We ran hybrid DFT (HSE06) on As3Ga2In4P3 in P-4m2 and found that its calculated widest band gap in the vicinity of the Fermi level is 1.058 eV and its calculated ε(lowest unoccupied) − ε(highest occupied) is 1.058 eV.
We ran DD-r²SCANH on a Si-on-C substitution in C2CrO6Rb in R-3 (1 in 8) and found that its calculated widest band gap in the vicinity of the Fermi level is 6.340 eV, its calculated ε(lowest unoccupied) − ε(highest occupied) is 6.340 eV, its net magnetic moment of the simulation cell (spin only) is 12 μ_B and its maximum site-projected spin moment is 2.662 μ_B.
When an Al-on-B substitution in BGa3P4 in Amm2 (1 in 4) is calculated with DD-r²SCANH, the calculated widest band gap in the vicinity of the Fermi level is 1.897 eV and the calculated ε(lowest unoccupied) − ε(highest occupied) is 1.897 eV.
We ran DD-r²SCANH on Cd3S4Zn in Pm and found that its calculated widest band gap in the vicinity of the Fermi level is 2.762 eV and its calculated ε(lowest unoccupied) − ε(highest occupied) is 2.762 eV.
We ran TASK on an I-on-Br substitution (site 2 of 2) in AsBr2Ca4P in P2/m (1 in 8) and found that its calculated widest band gap in the vicinity of the Fermi level is 2.532 eV and its calculated ε(lowest unoccupied) − ε(highest occupied) is 2.532 eV.
We ran HSE03 on rhombohedral Al4C3 in R-3m and found that its calculated widest band gap in the vicinity of the Fermi level is 1.960 eV and its calculated ε(lowest unoccupied) − ε(highest occupied) is 1.960 eV. Experiment gives it a band gap of 3.0 eV (approximate value).
When Se substituting for S (site 2 of 4) in Mg3Zn3S4Te2 in P3m1 (1 in 12) is calculated with HSEsol, the calculated widest band gap in the vicinity of the Fermi level is 1.048 eV and the calculated ε(lowest unoccupied) − ε(highest occupied) is 1.048 eV.
We ran DFT (PBEsol) on a neutral In-on-Ga antisite (site 5 of 5) in Ga5In3P8 in Cm (48-atom cell) and found that its calculated widest band gap in the vicinity of the Fermi level is 0.839 eV and its calculated ε(lowest unoccupied) − ε(highest occupied) is 0.839 eV.
When a F-on-O substitution (next to 4 La) in La2NbO5 in I4/m (1 in 20) is calculated with HLE17, the calculated widest band gap in the vicinity of the Fermi level is 1.117 eV and the calculated ε(lowest unoccupied) − ε(highest occupied) is 0.000 eV.
We ran DFT (LDA) on AlGaN2 in P3m1 and found that its calculated widest band gap in the vicinity of the Fermi level is 2.912 eV and its calculated ε(lowest unoccupied) − ε(highest occupied) is 2.912 eV.
When S substituting for O (site 2 of 3) in La2YLuO6 in P21/c (8.33% S) is calculated with DD-r²SCANH, the calculated widest band gap in the vicinity of the Fermi level is 6.207 eV and the calculated ε(lowest unoccupied) − ε(highest occupied) is 6.207 eV.
When Br6Fr2Pd in Fm-3m is calculated with r²SCAN+rVV10, the calculated widest band gap in the vicinity of the Fermi level is 0.839 eV and the calculated ε(lowest unoccupied) − ε(highest occupied) is 0.839 eV.
We ran DFT (r2SCAN) on a neutral missing C atom in AlCOY in P6_3mc (32-atom cell) and found that its calculated widest band gap in the vicinity of the Fermi level is 0.731 eV and its calculated ε(lowest unoccupied) − ε(highest occupied) is 0.000 eV.
We ran r²SCAN+rVV10 on a Pb-on-Al substitution in AlF6Na3 in P2_1/c (1 in 4) and found that its calculated widest band gap in the vicinity of the Fermi level is 4.432 eV and its calculated ε(lowest unoccupied) − ε(highest occupied) is 0.602 eV.
When a neutral missing Te atom (site 1 of 2) in Cd5S2Te3 in Imm2 (30-atom cell) is calculated with r²SCAN+SOC, the calculated widest band gap in the vicinity of the Fermi level is 1.071 eV and the calculated ε(lowest unoccupied) − ε(highest occupied) is 1.071 eV.
We ran TPSSh on a neutral missing Te atom (site 6 of 7) in Mo2STe7W2 in P3m1 (36-atom cell) and found that its calculated widest band gap in the vicinity of the Fermi level is 0.512 eV, its calculated ε(lowest unoccupied) − ε(highest occupied) is 0.512 eV, its net magnetic moment of the simulation cell (spin only) is 2 μ_B and its maximum site-projected spin moment is 0.668 μ_B.